Computed values

Crystal & Symmetry & System & Theory & Remark & Isotropic hyperfine coupling constant a_iso for ⁶³Cu [MHz] \\
\hline
monoclinic hafnium oxide & P21/c & Cu_i-Ba_Hf, charge +1, spin 1, about C1 symmetry, nucleus: Cu with 4 O at 1.90 to 1.93 Å and 2 Hf at 2.55 to 2.56 Å, part of the defect and with the most spin & DD-PBE0 on HSE06 geometries & transition-metal guests' couplings missed their lab check; much of the isotropic part may be the PAW potential's error; the orbital term is left out, and may be large & -183 \\